DFT results

cyclo[C(CH2CH3)CH2CH2CH2CH2CH] surface species on molybdenum (321) by rev-vdW-DF2 (remark: this method missed its lab check on binding energies) → harmonic free energy of adsorption at 10 Pa (200 °C) -0.56 eV, harmonic free energy of adsorption at 10 Pa (300 °C) -0.27 eV, harmonic free energy of adsorption at 10 Pa (400 °C) 0.02 eV
atomic Cl adsorbed on Si/Ti-terminated C54-TiSi2(131) (axes a < b < c) by optB88-vdW//rev-vdW-DF2 (remark: the same calculation in rev-vdW-DF2 missed its lab check on binding energies) → harmonic free energy of adsorption at 10 Pa (200 °C) -3.35 eV, harmonic free energy of adsorption at 10 Pa (300 °C) -3.15 eV, harmonic free energy of adsorption at 10 Pa (400 °C) -2.95 eV
Hhfac adsorbed on Ir(111), Hhfac: hexafluoroacetylacetone (enol) by rev-vdW-DF2 (remark: this method missed its lab check on binding energies) → harmonic free energy of adsorption at 10 Pa (200 °C) -0.19 eV, harmonic free energy of adsorption at 10 Pa (300 °C) 0.13 eV, harmonic free energy of adsorption at 10 Pa (400 °C) 0.44 eV
HCN/t-MoSi2(112) (Si-terminated) by rev-vdW-DF2 (remark: this method missed its lab check on binding energies; the surface itself rearranges) → harmonic free energy of adsorption at 10 Pa (200 °C) -0.36 eV, harmonic free energy of adsorption at 10 Pa (300 °C) -0.09 eV, harmonic free energy of adsorption at 10 Pa (400 °C) 0.18 eV
SiCl3CH2CHCH2(ads) on CoSi(100) with Co/Si termination by optB88-vdW//rev-vdW-DF2 (remark: the same calculation in rev-vdW-DF2 missed its lab check on binding energies; an adsorbed state has a lower form, perhaps behind a barrier) → harmonic free energy of adsorption at 10 Pa (200 °C) -0.13 eV, harmonic free energy of adsorption at 10 Pa (300 °C) 0.17 eV, harmonic free energy of adsorption at 10 Pa (400 °C) 0.47 eV
CH3NCHC(CH2)OH adsorbed on Ni-terminated δ-Ni2Si(100) (axes b < a < c) by RPBE//rev-vdW-DF2 (remark: the same calculation in rev-vdW-DF2 missed its lab check on binding energies) → harmonic free energy of adsorption at 10 Pa (200 °C) 0.62 eV, harmonic free energy of adsorption at 10 Pa (300 °C) 0.91 eV, harmonic free energy of adsorption at 10 Pa (400 °C) 1.19 eV
Al(CH3CH(CH2)CH3)2(CH2CHCH2) adsorbed on Al/Co-terminated CoAl(110) by RPBE//rev-vdW-DF2 (remark: the same calculation in rev-vdW-DF2 missed its lab check on binding energies; a bond is so stretched that an adsorbate may be little more than its pieces; the program warned about an electronic state; some starts fell apart, so it may be short-lived) → harmonic free energy of adsorption at 10 Pa (200 °C) 0.52 eV, harmonic free energy of adsorption at 10 Pa (300 °C) 0.84 eV, harmonic free energy of adsorption at 10 Pa (400 °C) 1.15 eV
cyclo[CH2CH2CH2CH2CHCH]* on N/Ti-terminated TiN(100) by optB88-vdW//rev-vdW-DF2 (remark: the same calculation in rev-vdW-DF2 missed its lab check on binding energies) → harmonic free energy of adsorption at 10 Pa (200 °C) 0.42 eV, harmonic free energy of adsorption at 10 Pa (300 °C) 0.66 eV, harmonic free energy of adsorption at 10 Pa (400 °C) 0.90 eV
SiH3CH3(ads) on Ti5Si3(0001) with Si/Ti termination by r2SCAN+rVV10//rev-vdW-DF2 (remark: the same calculation in rev-vdW-DF2 missed its lab check on binding energies; run without spin, with rev-vdW-DF2's change with spin added; the program warned about an electronic state) → harmonic free energy of adsorption at 10 Pa (200 °C) -1.40 eV, harmonic free energy of adsorption at 10 Pa (300 °C) -1.14 eV, harmonic free energy of adsorption at 10 Pa (400 °C) -0.88 eV
BI3 adsorbed on Cu(111) by r2SCAN+rVV10//rev-vdW-DF2 (remark: the same calculation in rev-vdW-DF2 missed its lab check on binding energies; some starts fell apart, so it may be short-lived) → harmonic free energy of adsorption at 10 Pa (200 °C) -1.25 eV, harmonic free energy of adsorption at 10 Pa (300 °C) -1.00 eV, harmonic free energy of adsorption at 10 Pa (400 °C) -0.76 eV
HCHO adsorbed on Ni(111) by rev-vdW-DF2 (remark: this method missed its lab check on binding energies) → harmonic free energy of adsorption at 10 Pa (200 °C) 0.27 eV, harmonic free energy of adsorption at 10 Pa (300 °C) 0.52 eV, harmonic free energy of adsorption at 10 Pa (400 °C) 0.78 eV
AlH2(acac) adsorbed on Al/Ni-terminated NiAl(110), acac: acetylacetonate by r2SCAN+rVV10//rev-vdW-DF2 (remark: the same calculation in rev-vdW-DF2 missed its lab check on binding energies) → harmonic free energy of adsorption at 10 Pa (200 °C) -1.01 eV, harmonic free energy of adsorption at 10 Pa (300 °C) -0.73 eV, harmonic free energy of adsorption at 10 Pa (400 °C) -0.45 eV
CH2NH adsorbed on Co(0001) by optB88-vdW//rev-vdW-DF2 (remark: the same calculation in rev-vdW-DF2 missed its lab check on binding energies) → harmonic free energy of adsorption at 10 Pa (200 °C) -0.11 eV, harmonic free energy of adsorption at 10 Pa (300 °C) 0.15 eV, harmonic free energy of adsorption at 10 Pa (400 °C) 0.42 eV
Rh(CH2CHCH2)(CO)2_ads on rhodium (211) by optB88-vdW//rev-vdW-DF2 (remark: the same calculation in rev-vdW-DF2 missed its lab check on binding energies) → harmonic free energy of adsorption at 10 Pa (200 °C) -2.78 eV, harmonic free energy of adsorption at 10 Pa (300 °C) -2.49 eV, harmonic free energy of adsorption at 10 Pa (400 °C) -2.20 eV
RuOF_ads on ruthenium (0001) by optB88-vdW//rev-vdW-DF2 (remark: the same calculation in rev-vdW-DF2 missed its lab check on binding energies) → harmonic free energy of adsorption at 10 Pa (200 °C) -3.53 eV, harmonic free energy of adsorption at 10 Pa (300 °C) -3.26 eV, harmonic free energy of adsorption at 10 Pa (400 °C) -2.99 eV
RhH(PF3)4 adsorption on Si-terminated MnP-type RhSi(011), axes ordered b < a < c by r2SCAN+rVV10//rev-vdW-DF2 (remark: the same calculation in rev-vdW-DF2 missed its lab check on binding energies) → harmonic free energy of adsorption at 10 Pa (200 °C) 0.56 eV, harmonic free energy of adsorption at 10 Pa (300 °C) 0.84 eV, harmonic free energy of adsorption at 10 Pa (400 °C) 1.11 eV